LiSiBO4 (space group I-4) by DFT-PBE → formation energy -2.56 eV/atom
GaSrSiH (space group P63mc) by DFT-r2SCAN → formation energy -0.43 eV/atom